DFT results

compound, space group, system, theory, remark, result, experiment
a free-standing (10-10) film of 4 cation layers cut from hexagonal (P-3m1) La2O3, -, "indexed on a 3.9 × 3.9 × 6.1 Å cell, 2×1 cell, with 2 H2O taken up on each face per 48 Å² cell", HSE06 on r2SCAN+rVV10 geometries, the same calculation in r2SCAN+rVV10 missed its lab check, "surface energy (mean of both faces, relative to the crystal and free H2O at 0 K) -0.1 J/m2", -
isolated slab with 6 metal-atom layers built from bulk antipolar Pbca HfO2 in the (010) orientation, -, "both surfaces with 2 × (2 F in place of one O) per 50 Å² cell each, indexed to a 10.0 Å × 5.2 Å × 5.0 Å cell", one-shot HSE06 on r2SCAN+rVV10 orbitals and geometries, not checked against measurements, "surface energy (mean of both faces, relative to the crystal and free HF and H2O at 0 K) -0.1 J/m2; energy relative to the bulk monoclinic (P21/c) phase and free HF and H2O at 0 K 41.7 meV per cation; energy of the crystal that it was cut from relative to the bulk monoclinic (P21/c) phase 56.9 meV per cation", -
"slab model of the tetragonal Hf0.5Zr0.5O2 (100) surface (P42/nmc, free-standing, 8 cation layers)", -, "bare 1×2 slab, Hf and Zr on alternating cation planes, indices based on a 3.6 × 3.6 × 5.2 Å unit cell", LDA on r2SCAN+rVV10 geometries, not checked against measurements; it may have no barrier to the lower form; only metastable, surface energy (mean of both faces) 1.8 J/m2; energy relative to the bulk monoclinic (P21/c) phase 595.3 meV per cation; magnitude of the difference between its faces' vacuum levels 0.35 eV, -
a free-standing (100) film of 8 cation layers cut from anatase (I41/amd) TiO2, -, "2×1 cell, with 4 NH3 taken up on each face per 72 Å² cell", r2SCAN+rVV10, not checked against measurements, "surface energy (mean of both faces, relative to the crystal and free NH3 at 0 K) 0.2 J/m2", -
free-standing (010) nanosheet of β-Ga2O3 (C2/m) containing 10 layers of cations, -, "hkl for a 12.2 × 3.0 × 5.8 Å cell, adsorbate-free, in-plane cell optimized, areas quoted as cleaved", PBEsol on r2SCAN+rVV10 geometries, not checked against measurements, surface energy (mean of both faces) 1.3 J/m2; energy relative to the bulk β (C2/m) phase 286.9 meV per cation; magnitude of the difference between its faces' vacuum levels 0.00 eV, -
Co (cobalt metal), Fm-3m, "(354) slab, vicinal to (111), no surface reconstruction", r2SCAN+rVV10 on rescaled PBEsol geometries, not checked against measurements, surface energy 2.9 J/m2, "Co (Fm-3m): mean surface energy = 1.95 J/m² (solid-vapour, near melting point)"
10-cation-layer free-standing (0001) slab of hexagonal wurtzite ZnO (P63mc), -, "2×2 surface unit cell (36 Å²) with 2 each of OH⁻ and H⁺ adsorbed on the positive and negative sides, respectively", PBEsol on r2SCAN+rVV10 geometries, not checked against measurements, "surface energy (mean of both faces, relative to the crystal and free H2O at 0 K) 0.5 J/m2; energy relative to the bulk wurtzite (P63mc) phase and free H2O at 0 K 52.0 meV per cation; energy change from the bare film (per pair of charges put on the faces, taking up H2O, negative if favorable) -3.021 eV", -
isolated slab with 6 metal-atom layers built from bulk antipolar Pbca ZrO2 in the (100) orientation, -, "planes indexed in a 10.1 × 5.3 × 5.1 Å lattice, strained by +1.5% along both in-plane axes, bare surfaces", LDA on r2SCAN+rVV10 geometries, not checked against measurements; it may have no barrier to the lower form; only metastable, "surface energy (mean of both faces, relative to the equally strained crystal) 1.8 J/m2; energy relative to the bulk monoclinic (P21/c) phase without strain 598.0 meV per cation; magnitude of the difference between its faces' vacuum levels 0.00 eV", -